crystal; system; functional; remark; shortest bond length between an N atom of the adsorbate and an Ti atom of the surface [Å]
N₂H₄ on the clean Ti-terminated TiN(111) surface; coverage 1.08 per nm², intact; rev-vdW-DF2; at best metastable, as a reacted form is lower in r2SCAN+rVV10; 2.23
Zr(NEtMe)4 adsorbed on bare C54-TiSi2(001); coverage 0.64 per nm², intact; rev-vdW-DF2; "the thin slab distorts; the surface is metastable, as it has a lower form"; 2.11